Simulation summary

At the PBE level, monoclinic WO2 in P2_1/c shows a mean bond length between the W site and its 7 nearest neighbours of 2.090 Å.